Simulation summary

| crystal | symmetry | theory | ε∞ (IPA) | polarization anisotropy of the absorption onset [eV] | maximum theoretical power conversion efficiency (PCE) of a solar absorber layer 500 nm thick [%] | α(589 nm) [per μm] |
|---|---|---|---|---|---|---|
| tetragonal RbBr2F | P4/mmm | r2SCAN with independent particles and HSE06's gap | 3.36 | 1.29 | 0.6 | 0.00 |